Within HSE06, ordered Mo0.5W0.5SiC2 [#156] is found to have a cell volume per atom of 11.4 A^3/atom.
NaGaAs [C2/m] (-2% biaxial strain in the (001) plane) was studied in HSE06, where its a equals 9.569 Å, its b-axis lattice constant equals 3.930 Å, its cell parameter along the c axis equals 7.412 Å, its mass per unit volume equals 4.050 g/cm3, its mean nearest-neighbour (NN) spacing equals 2.630 Å and its minimum distance from As to its nearest neighbors equals 2.506 Å.
Within r2SCAN, LaScS3 [#63] (fixed LaYS3 cell) is found to have a softest optical mode frequency at q = 0 (negative if unstable) of 67.18 cm⁻¹, an average ε∞ of 7.064 and a polarization-averaged long-wavelength refractive index of 2.658.
YCu3P [#107] was studied in LDA, where its electronic DOS in a window of about ±0.2 eV centered on the Fermi energy equals 0.381 states/eV per atom.
Al7P5Sb2 [#160] was studied in HISS, where its theoretical Eg (direct) equals 1.813 eV and its reciprocal of the direction-averaged inverse hole effective mass equals 0.294 mₑ.
ordered Mg0.25Cd0.25Hg0.5S [#121] was studied in PET-OMAD-S (machine-learned potential), where its cell volume per atom equals 24.4 A^3/atom.
Within mBEEF, Mn6Zn2CN [Fm-3m] is found to have a cell volume per atom of 12.6 A^3/atom.
CdZnGeSe4 [#82] (-2.4% uniaxial deformation along [100]) was studied in rSCAN, where its theoretical bandgap equals 1.27 eV.